Simulation summary

Task: estimate the r²SCAN result for interfacial Pd in the Cu(111)/Al2O3(0001) coincidence interface (alpha polymorph of Al2O3, Al-terminated) (ground-state solute site, one solute per 0.72 nm² of interface, lattice-matched at 13:4 surface cells with a 13.9° twist, Al2O3 strained by -4.2% and -4.2%) (remark: an idealized interface, with no sites tried inside the Al2O3).
Answer: shortest Pd-Al distance from the solute 2.54 Å, shortest Pd-Cu distance from the solute 2.55 Å, shortest Pd-O distance from the solute 3.42 Å, Bader charge of the Pd solute -0.76 e and Voronoi volume of the Pd solute 13.4 Å³